Calculated properties

compound	symmetry	system	functional	remark	result
amorphous form of Ga2O3	-	Ga atom (bonded to 4 O; to 5 O without the defect; 3.37 Å from the defect) at an O vacancy holding two H (charge 0; as two H on metals; the missing O was bonded to 3 Ga; nearest metals Ga at 1.9 Å, Ga at 2.2 Å, Ga at 2.6 Å, Ga at 2.7 Å and Ga at 2.9 Å)	r2SCAN meta-GGA	such values missed their lab check; a learned potential made the glass	NQCC C_Q for Ga-71 14.8 MHz; electric-field-gradient (EFG) asymmetry η 0.87
N on O's site with added H near the interface of amorphous Al2O3 on β-Ga2O3(-201)	-	3.3 Å into the β-Ga2O3 from interface 1	r2SCAN meta-GGA	one site in one model; a metastable level in HSE06; the passivant doesn't stay bonded at the defect; the same calculation in HSE06 missed its lab check	(+2/+1) charge transition level above the VBM of β-Ga2O3 0.59 eV
H-covered (000-1) surface of InN	-	reaction H(g) + H* → H2(g) (abstraction by a radical) at a surface N atom, three out of four top-layer atoms carry H, 1.30 nm² simulation cell	r2SCAN+rVV10	not checked against measurements	E_ads of the unreacted molecule (negative = bound) -0.18 eV; reaction energy ΔE, separated reactants → separated products 0.03 eV; reaction energy from separated reactants to adsorbed products, before desorption -0.04 eV; product desorption energy 0.07 eV
Si vacancy with added 2 H near the interface of pseudomorphic Si0.75Ge0.25 on Si(001)	-	z = 3.4 Å into Si0.75Ge0.25, with z = 0 at interface 1	HISS	one site in one model; the same calculation in HSE06 missed its lab check	0/-1 CTL relative to the Si0.75Ge0.25 VBM 0.90 eV
TaSi2	P6222	Sn migration by the vacancy mechanism, on Si's site, paired with a vacancy of Si, rich limits set by the pure elements or spontaneous vacancies, ignoring other compounds	PBEsol on r2SCAN geometries	the same calculation in r2SCAN missed its lab check; diffusion in real samples may be far faster	activation energy for diffusion including vacancy formation in the tantalum-rich limit 2.03 eV; activation energy for diffusion including vacancy formation in the silicon-rich limit 2.90 eV
a single Ru adatom on Pt(111) with a quarter monolayer of N	-	-	r2SCAN+rVV10	not checked against measurements; the adatom is metastable, as it's lower once it enters or rearranges the surface; it may sink or react before it hops; the added element's arrangement is assumed	Ed (hopping, easiest direction) 0.728 eV
one O2 molecule on free-standing monolayer 1H-MoS2 with two S vacancies, one in each face and as close as they can be	-	-	r2SCAN+rVV10	r2SCAN+rVV10 missed its lab check on the few such cases measured; the molecule can also react with the sheet	physisorption energy (negative if bound) -0.166 eV
substitutional Rh at a site 5.4 Å below the Cu(100) surface	-	-	RPBE on rescaled rev-vdW-DF2 geometries	the same calculation in rev-vdW-DF2 missed its lab check on pure metals	E_sub (Rh replacing Cu, solid Rh and Cu as references) -0.05 eV
rhombohedral lanthanum aluminium oxide	R-3c	complex of Hf substituting for Al and a H interstitial defect (Hf_Al–H_i), charge 0, atom: O with 1 Al at 1.85 Å, 1 Hf at 2.02 Å and 4 La at 2.55 to 3.00 Å, 2.0 Å from the defect	HSE06 ΔSCF on r2SCAN geometries	such values missed their lab check	O 1s core-electron binding energy shift (ΔCEBE) relative to the pristine lattice 0.30 eV
low-density a-InGaZnO4 (ρ = 5.24 g/cm³)	-	In atom (neighbours O at 2.05, 2.10, 2.13, 2.18 and 2.19 Å; nearest metal Zn at 2.99 Å; 4.66 Å from the defect) at an O vacancy holding one H (charge 0; as H on metal; the missing O was bonded to 2 In and 1 Ga; nearest metals Ga at 1.9 Å, In at 2.3 Å, In at 2.4 Å, In at 2.9 Å and Ga at 3.2 Å)	HSE06 on r2SCAN geometries	not checked against measurements; a learned potential made the glass; this method's Ga and In couplings were 30 to 70% too small in two measured radicals; the isotropic part lacks core polarization; this form is never the stable one in HSE06	isotropic ¹¹⁵In HFCC 103 MHz; principal value of A(¹¹⁵In) with the smallest magnitude 102 MHz; ¹¹⁵In hyperfine interaction along the principal axis of second-strongest coupling 102 MHz; principal hyperfine parameter Aii of ¹¹⁵In (largest in magnitude) 107 MHz
β-Si3N4(0001) with 6.0 F and 6.0 NH per nm²	-	recoil ejection of NH from the surface, kick 25° from the outward normal at a random open azimuth to the group NH as a whole, which has 2 N-Si bonds to the surface and whose N lies 1.32 Å below the highest atom, 1.50 nm² cell at 0 K	r2SCAN meta-GGA	not checked against measurements	rigid separation energy of neutral NH from the surface (no atoms relaxed) 7.62 eV
amorphous indium gallium zinc oxide with an atomic ratio of In:Ga:Zn = 3:1:1	-	O atom (neighbours Ga at 1.89 Å (which has 4 O), In at 2.17 Å (6 O), In at 2.20 Å (6 O), In at 2.29 Å (5 O)), no defects, quench #6, broadening = 1 eV, energy calibrated to expt. ZnO peak	r2SCAN with half a core hole	not checked against measurements; a learned potential made the glass	cross section at the 1st of 3 maxima in the O K-edge NEXAFS spectrum 0.88 Mb; O K-edge XAS intensity at the top of peak 2 of 3 (as a cross section) 1.14 Mb; O K-edge NEXAFS cross section at the 3rd of 3 maxima 0.57 Mb